crystal  symmetry  method  result
rutile NbO2  P42/mnm  LAK  electronic density of states near the Fermi level (within about 0.2 eV) 0.441 states/eV per atom
B1 titanium monoxide  -  GFN1-xTB (tight binding)  electronic density of states near the Fermi level (within about 0.2 eV) 3.726 states/eV per atom; average v_F 1.189 10⁵ m/s; E − E(P-62m) 277.7 meV/atom
Mo2GaC  R-3m  DFT (PBEsol)  electronic density of states near the Fermi level (within about 0.2 eV) 0.978 states/eV per atom; average v_F 3.584 10⁵ m/s
Pb3SnO  Pm-3m  LAK  electronic density of states near the Fermi level (within about 0.2 eV) 0.207 states/eV per atom